First-principles data

Nb<sub>4</sub>O<sub>5</sub> (P4<sub>2</sub>/nmc), Cu-on-Nb substitution, 1 out of 16 by r²SCAN → DOS near E<sub>F</sub> (about ±0.4 eV) 0.310 states/eV per atom
AsN<sub>2</sub>SZr<sub>4</sub> (P-6m2), neutral interstitial S, 32-atom supercell, referenced to the pure elements by r²SCAN → energy of formation 3.80 eV
rock-salt indium monoselenide, Lu-on-In substitution, 1 out of 16 by r2SCAN+SOC → DOS near E<sub>F</sub> (about ±0.4 eV) 0.401 states/eV per atom
delta-O<sub>12</sub>Y<sub>4</sub>Zr<sub>3</sub> by SevenNet-0+D3(BJ) (machine-learned potential) → volume 13.0 Å³ per atom
NbSnTa(1 0 0) surface (I4mm), 12.3 Å thin film by HSE06 → calculated band-gap energy 0.00 eV
NaS<sub>2</sub>Tm (R-3m) by HSE06 → largest on-site spin moment 1.990 μ_B
Nb<sub>2</sub>PdSi<sub>2</sub>(1 0 0) surface (P4/mbm), 15.9 Å thin film by r2SCAN+SOC → work function 3.81 eV
GaVO4 (C2/m), (001) surface, 12.4 Å film by PBEsol → calculated band-gap energy 2.14 eV
YFePdSi2 (I-4m2), (100) surface, 11.8 Å film by PBEsol → surface energy γ 2.08 J m-2
ordered Ge<sub>0.125</sub>Si<sub>0.875</sub> (P-4m2), Co-on-Si substitution (site 3 of 4), 1 out of 28 by LDA (remark: doubtful: the moment doesn't fit the electron count, so bands are partly filled on this k-mesh) → M<sub>tot</sub> per cell 0.781 μ_B, largest on-site spin moment 0.404 μ_B
AgCl<sub>6</sub>KRu (P312), Se-on-Cl substitution, 16.7% Se doping by HSE06 (remark: doubtful) → calculated widest DOS gap near the Fermi level E<sub>F</sub> 1.206 eV
BiInMg (Pnma) by HSE06 → DOS near E<sub>F</sub> (about ±0.4 eV) 0.193 states/eV per atom